First-principles data

formula; space group; system; measured; theory; remark; result
Ti4IrAl5; P4/mmm; -; -; DFT-r2SCAN; -; formation energy -0.6 eV per atom
Ag2ReF6; P-3m1; -; -; DFT-r2SCAN; without LO-TO splitting; highest zone-center phonon frequency 619 cm⁻¹
Tl2MgH4; I4/mmm; -; -; DFT-HSE06; doubtful; theoretical smallest direct gap 1.437 eV
NaAu3ZrTe4; P-42m; -1.2% biaxial strain in the (100) plane; -; DD-r2SCANH; -; theoretical smallest direct gap 1.437 eV
AlB2-type CrB2; -; -1% uniaxial strain along [0001]; "unstrained CrB2 (P6/mmm): density 5.2 g/cm³ (theoretical density); unstrained CrB2 (θ, AlB2 type, P6/mmm): a = 2.969, c = 3.066 Å"; DFT-PBEsol; -; "lattice constant a 2.993 Å; lattice constant c 2.856 Å; density 5.517 g/cm³; mean distance to the nearest neighbour 1.899 Å; shortest distance from B to its first shell of neighbours 1.728 Å; longest distance from B to its first shell of neighbours 1.728 Å"
HfZr2TiTe8; P2/m; -; -; HSE06+D3(BJ); -; theoretical band gap 0.0 eV
CdMgSeTe; Pmn21; -; -; PET-OMat-S (machine-learned potential); -; bulk modulus 39 GPa
hawleyite (CdS); -; +2.25% shear strain between [110] and [001]; unstrained CdS (wurtzite, zincblende): hole mass 0.8 m_e (300 K); DFT (LDA); -; "hole mass (harmonic mean over directions) 0.261 m_e; energy relative to the unstrained cell 1.031 meV/atom; shear stress 0.604 GPa"